First-principles data

TaMnNi14 in P4/mmm / r²SCAN / magnetization: 0.73 T / degree of spin polarisation at the Fermi energy: -64 %
Rb2PbNpBr8 in P2/m / r2SCAN+U / m(Np): 2.99 μB
NbCrMnAl in F-43m / r²SCAN / interband part of Im ε(ω) at a photon energy of 3 eV: 26 / interband part of Im ε(ω) at a photon energy of 5 eV: 9.0
Na3LaU2N6 in C2/m / r2SCAN shifted to the HSE06 gap / theoretical excess of the optical onset over the energy gap: 0.47 eV / direct-transition absorption onset at α = 10 × 10⁴ cm⁻¹: 3.11 eV / direct optical absorption coefficient α at λ = 589 nm: 0.00 per μm / ideal solar cell efficiency for a 0.5 μm thick absorber with direct absorption only: 7.2 %
Y2SbTe in R3m / r2SCAN+rVV10 / interband part of Im ε(ω) at a photon energy of 3 eV: 10 / interband part of Im ε(ω) at a photon energy of 5 eV: 9.1
Ni2IrZn6 in P-3m1 / r²SCAN / lightness in the CIE L*a*b* color space: 81 / redness (a*): -1 / b*: 8 / CIE 1976 a,b chroma: 8
Ca6Mg5Al2Si11O36 in P1 / r²SCAN / ratio of bulk modulus to shear modulus: 1.59 / longitudinal wave speed c_L: 8.22 km/s / shear wave velocity: 4.81 km/s / average sound speed v_avg: 5.33 km/s / Debye temperature: 716 K / minimum lattice thermal conductivity: 2.0 W/mK
Ba2Fe2As2N in C2/m / r²SCAN / V_zz(Ba): -2.12 ×10²¹ V/m² / η_Q(Ba): 0.95 / absolute value of the nuclear quadrupole coupling constant of barium: 12.1 MHz / maximum barium nuclear quadrupole resonance (NQR) frequency: 6.89 MHz / V_zz(Fe): 3.67 ×10²¹ V/m² / η_Q(Fe): 0.51